compound	symmetry	case	method	remark	γ_surf [J m-2]
cubic DyAl3	#221	(111) face, 4.9 Å thin film	SevenNet-l3i5 (machine-learned potential)	-	1.0
orthorhombic MgNiO3	#62	(100) face, 7.7 Å thin film	AM05	doubtful: it includes the strain energy of another functional's geometry	1.6